Calculated properties

formula  space group  system  method  remark  result
SrAg2GeS4  I222  Na substituting for Ag, 1 in 8  r²SCAN  -  energy of substitution -1.81 eV
NaRhS2  P-3m1  (11-20) surface, 10.8 Å film  r²SCAN  -  E_vac − E_CBM 4.32 eV
Sc₄SeS₃  Pm3̄m  Hf(Sc) (next to 6 S), site fraction 1/16  r²SCAN  doubtful  energy of substitution 1.65 eV
L12 TaRh₃  -  Cu(Ta), site fraction 1/8  r²SCAN  -  lattice parameter a 3.854 Å; mean distance between the dopant and its 12 nearest neighbours 2.720 Å; relative change in mean atomic volume -0.775 %